Simulation summary

RuPdZnPb(110) surface [P4mm, #99], t_film = 11.4 Å
functional: PBEsol
nearest-neighbor distance averaged over all atoms: 2.640 Å
slab thickness between the outermost nuclei: 9.863 Å
smallest interatomic separation: 2.576 Å

Nb(001) surface, t_film = 4.9 Å
functional: PBEsol
nearest-neighbor distance averaged over all atoms: 2.716 Å
slab thickness between the outermost nuclei: 2.849 Å
smallest interatomic separation: 2.716 Å

PtS [P42/mmc], (101) surface, 9.2 Å film
functional: PBE
nearest-neighbor distance averaged over all atoms: 2.285 Å
slab thickness between the outermost nuclei: 7.521 Å
smallest interatomic separation: 2.242 Å

In2SeS [P63mc], sheet, 1 layer
functional: r2SCAN+D3(BJ)
nearest-neighbor distance averaged over all atoms: 2.583 Å
thickness d from the bottommost to the topmost atom: 5.233 Å
cell parameter a: 3.940 Å

NaZnSb, slab cut parallel to the (100) plane, ~11 Å thick, outermost Na replaced by Li
functional: PBEsol
nearest-neighbor distance averaged over all atoms: 2.781 Å
thickness d from the bottommost to the topmost atom: 9.036 Å
separation between a replacement atom and the closest atom in the rest of the thin film: 2.870 Å

ordered Ga0.4Al0.6Sb(100) surface [C2, #5], t_film = 19.4 Å
functional: PBEsol
nearest-neighbor distance averaged over all atoms: 2.660 Å
slab thickness between the outermost nuclei: 18.25 Å
smallest interatomic separation: 2.616 Å

FeNiB2(010) surface [Pmc21, #26], t_film = 3.9 Å
functional: PBEsol
remark: doubtful
nearest-neighbor distance averaged over all atoms: 1.862 Å
slab thickness between the outermost nuclei: 2.662 Å
smallest interatomic separation: 1.717 Å

cotunnite HfO2 [Pnma], (001) surface, 6.5 Å film
functional: r²SCAN
nearest-neighbor distance averaged over all atoms: 2.048 Å
slab thickness between the outermost nuclei: 5.829 Å
smallest interatomic separation: 1.999 Å

InN(11-20) surface, t_film = 7.1 Å
functional: PBEsol
nearest-neighbor distance averaged over all atoms: 2.096 Å
slab thickness between the outermost nuclei: 5.396 Å
smallest interatomic separation: 2.060 Å

PdAu(001) surface [P2/m, #10], t_film = 4.6 Å
functional: PBEsol
nearest-neighbor distance averaged over all atoms: 2.791 Å
slab thickness between the outermost nuclei: 2.387 Å
smallest interatomic separation: 2.776 Å

ordered Sn0.5Si0.5O2(010) surface [P21/c, #14], t_film = 9.1 Å
functional: PBEsol
nearest-neighbor distance averaged over all atoms: 1.791 Å
slab thickness between the outermost nuclei: 8.754 Å
smallest interatomic separation: 1.685 Å

ordered Hf0.5Ti0.5N(110) surface [P4/mmm, #123], t_film = 8.8 Å
functional: PBEsol
nearest-neighbor distance averaged over all atoms: 2.085 Å
slab thickness between the outermost nuclei: 6.672 Å
smallest interatomic separation: 1.961 Å

ordered CdSe0.5Te0.5(11-20) surface [P3m1, #156], t_film = 4.4 Å
functional: PBEsol
nearest-neighbor distance averaged over all atoms: 2.614 Å
slab thickness between the outermost nuclei: 2.981 Å
smallest interatomic separation: 2.566 Å

CrSBr [Pmmn, #59], atomically thin sheet, 1 layer thick
functional: r2SCAN+rVV10
nearest-neighbor distance averaged over all atoms: 2.427 Å
thickness d from the bottommost to the topmost atom: 5.607 Å
cell parameter a: 3.519 Å
unit cell dimension b: 4.736 Å

BaCl2, (001) film, about 9 Å thick, with I for the outermost Cl
functional: PBEsol
nearest-neighbor distance averaged over all atoms: 3.069 Å
thickness d from the bottommost to the topmost atom: 9.117 Å
separation between a replacement atom and the closest atom in the rest of the thin film: 3.350 Å

LaNi2Si(11-20) surface [R-3m, #166], t_film = 4.0 Å
functional: PBEsol
nearest-neighbor distance averaged over all atoms: 2.406 Å
slab thickness between the outermost nuclei: 1.978 Å
smallest interatomic separation: 2.240 Å

AuAl(100) surface [P21/m, #11], t_film = 6.4 Å
functional: PBE
nearest-neighbor distance averaged over all atoms: 2.606 Å
slab thickness between the outermost nuclei: 4.942 Å
smallest interatomic separation: 2.592 Å

WMo6 [C2/m], (110) surface, 4.3 Å film
functional: PBEsol
nearest-neighbor distance averaged over all atoms: 2.457 Å
slab thickness between the outermost nuclei: 3.149 Å
smallest interatomic separation: 2.434 Å

MgCoF4(010) surface [Cmmm, #65], t_film = 9.9 Å
functional: PBEsol
nearest-neighbor distance averaged over all atoms: 1.972 Å
slab thickness between the outermost nuclei: 9.195 Å
smallest interatomic separation: 1.916 Å

CaPd2As2 [I4/mmm], (100) surface, 8.6 Å film
functional: r²SCAN
nearest-neighbor distance averaged over all atoms: 2.579 Å
slab thickness between the outermost nuclei: 6.944 Å
smallest interatomic separation: 2.437 Å

NdLaTe6 [Amm2, #38], atomically thin sheet, 1 layer thick
functional: PBE+D3(BJ)
nearest-neighbor distance averaged over all atoms: 3.154 Å
thickness d from the bottommost to the topmost atom: 9.320 Å
cell parameter a: 4.371 Å

Ta, slab cut parallel to the (110) plane, ~14 Å thick, outermost Ta replaced by Fe
functional: PBEsol
nearest-neighbor distance averaged over all atoms: 2.596 Å
thickness d from the bottommost to the topmost atom: 10.70 Å
separation between a replacement atom and the closest atom in the rest of the thin film: 2.481 Å

AuCuSn2, slab cut parallel to the (010) plane, approximately 11 Å in thickness, {0001}-oriented in the parent hexagonal frame, indium in place of the outermost tin
functional: PBE
nearest-neighbor distance averaged over all atoms: 2.672 Å
thickness d from the bottommost to the topmost atom: 10.12 Å
separation between a replacement atom and the closest atom in the rest of the thin film: 2.714 Å

ordered Zr0.5Ti0.5Si(100) surface [P21/m, #11], t_film = 10.3 Å
functional: PBEsol
nearest-neighbor distance averaged over all atoms: 2.547 Å
slab thickness between the outermost nuclei: 8.757 Å
smallest interatomic separation: 2.411 Å

alpha-MoO3 [Pnma], sheet, 2 layers
functional: rev-vdW-DF2
nearest-neighbor distance averaged over all atoms: 1.769 Å
thickness d from the bottommost to the topmost atom: 13.50 Å
mean interlayer distance: 7.196 Å

Ag(111) surface, t_film = 7.0 Å
functional: PBEsol
nearest-neighbor distance averaged over all atoms: 2.853 Å
slab thickness between the outermost nuclei: 4.649 Å
smallest interatomic separation: 2.853 Å

ordered GaP0.8As0.2(100) surface [Imm2, #44], t_film = 7.9 Å
functional: PBE
nearest-neighbor distance averaged over all atoms: 2.369 Å
slab thickness between the outermost nuclei: 6.620 Å
smallest interatomic separation: 2.347 Å

Ta6C5Si, slab cut parallel to the (100) plane, parent-cubic {110} orientation, thickness of about 10 Å, with replacement of the outermost tantalum by molybdenum
functional: PBE
nearest-neighbor distance averaged over all atoms: 2.142 Å
thickness d from the bottommost to the topmost atom: 7.943 Å
separation between a replacement atom and the closest atom in the rest of the thin film: 2.026 Å

WGeSi [I4mm], (110) surface, 7.0 Å film
functional: PBE
nearest-neighbor distance averaged over all atoms: 2.556 Å
slab thickness between the outermost nuclei: 5.113 Å
smallest interatomic separation: 2.503 Å

ordered Ta0.5Nb0.5N(11-20) surface [P-6m2, #187], t_film = 4.4 Å
functional: PBE
nearest-neighbor distance averaged over all atoms: 2.105 Å
slab thickness between the outermost nuclei: 2.787 Å
smallest interatomic separation: 2.045 Å

Hf2Ti2CN(010) surface [Cmmm, #65], t_film = 11.4 Å
functional: PBE
nearest-neighbor distance averaged over all atoms: 2.154 Å
slab thickness between the outermost nuclei: 10.59 Å
smallest interatomic separation: 2.109 Å

ordered Sc0.8Al0.2N(100) surface [C2/m, #12], t_film = 4.5 Å
functional: PBE
nearest-neighbor distance averaged over all atoms: 1.970 Å
slab thickness between the outermost nuclei: 3.005 Å
smallest interatomic separation: 1.895 Å